Compound	Symmetry	System	Method	Remark	Result	expt.
Au8In2Sb	C2/m	-	r2SCAN meta-GGA	doubtful	unit-cell parameter a 8.108 Å	-
Ti5Nb	Amm2	-3% uniaxial strain parallel to [001]	r2SCAN meta-GGA	-	unit-cell parameter a 4.413 Å; b-axis length 3.344 Å; unit-cell parameter c 14.05 Å; crystal density 5.323 g/cm^3; average nearest-neighbour interatomic distance 2.804 Å; shortest Nb nearest-neighbour distance 2.796 Å	-
In3VO7	R3m	under biaxial strain of +1% in the (0001) plane	HSE06 hybrid DFT	-	unit-cell parameter a 8.753 Å; unit-cell parameter c 7.441 Å; crystal density 5.119 g/cm^3; average nearest-neighbour interatomic distance 1.892 Å; shortest In nearest-neighbour distance 2.054 Å; maximum first-shell In–neighbour separation r_max 2.281 Å	-
titanium triselenide	Cmcm	under biaxial strain of -2.4% in the (010) plane	r2SCAN+D3(BJ)	-	unit-cell parameter a 5.182 Å; b-axis length 18.70 Å; unit-cell parameter c 3.463 Å; crystal density 5.636 g/cm^3; average nearest-neighbour interatomic distance 2.457 Å; shortest Se nearest-neighbour distance 2.328 Å	-
Mg2HfTiN4	P-1	P2/m configuration	HSE06 hybrid DFT	-	unit-cell parameter a 3.090 Å; b-axis length 5.341 Å; unit-cell parameter c 5.341 Å; crystal density 6.611 g/cm^3	-
MAX-phase Ti2GaN	-	-0.8% uniaxial strain parallel to [1-100]	r2SCAN meta-GGA	-	unit-cell parameter a 2.980 Å; unit-cell parameter c 13.28 Å; crystal density 5.808 g/cm^3; average nearest-neighbour interatomic distance 2.245 Å; shortest Ti nearest-neighbour distance 2.071 Å; maximum first-shell Ti–neighbour separation r_max 2.080 Å	unstrained Ti2GaN (hexagonal, P63/mmc): a = 3.003 Å, density 5.73 g/cm³ (from lattice parameters)
Ga3In3P2Sb4	Cm	under biaxial strain of +3% in the (001) plane	DFT (PBEsol)	-	unit-cell parameter a 7.639 Å; b-axis length 13.34 Å; unit-cell parameter c 7.396 Å; crystal density 5.166 g/cm^3; average nearest-neighbour interatomic distance 2.572 Å; shortest P nearest-neighbour distance 2.492 Å	-
In6WO12	R-3	-	r2SCAN meta-GGA	-	unit-cell parameter a 9.536 Å; unit-cell parameter c 8.972 Å; crystal density 7.506 g/cm^3; average nearest-neighbour interatomic distance 2.024 Å; shortest W nearest-neighbour distance 1.933 Å; maximum first-shell W–neighbour separation r_max 1.933 Å	a = 9.494, c = 8.952 Å
Cr2PdSe6	P-31m	pressurized to 2 GPa	DFT (PBEsol)	-	unit-cell parameter a 6.075 Å; unit-cell parameter c 5.242 Å; crystal density 6.780 g/cm^3; average nearest-neighbour interatomic distance 2.452 Å; average Se-site bond length (3 nearest neighbors) 2.469 Å	-
Ti3MoAl2	P-3m1	-0.75% uniaxial strain parallel to [0001]	r2SCAN meta-GGA	-	unit-cell parameter a 4.485 Å; unit-cell parameter c 5.470 Å; crystal density 5.115 g/cm^3; average nearest-neighbour interatomic distance 2.674 Å; shortest Ti nearest-neighbour distance 2.644 Å; maximum first-shell Ti–neighbour separation r_max 3.241 Å	-
Sn2PbCdTe4	Cmmm	-	r2SCAN meta-GGA	-	unit-cell parameter a 8.953 Å; b-axis length 12.67 Å; unit-cell parameter c 4.482 Å; crystal density 6.973 g/cm^3; average nearest-neighbour interatomic distance 3.124 Å	-
CeZnIn	P63/mmc	under biaxial strain of +2.25% in the (11-20) plane	DFT (PBEsol)	-	unit-cell parameter a 4.830 Å; unit-cell parameter c 7.004 Å; crystal density 7.655 g/cm^3; average nearest-neighbour interatomic distance 2.907 Å; shortest Ce nearest-neighbour distance 3.246 Å; maximum first-shell Ce–neighbour separation r_max 3.502 Å	-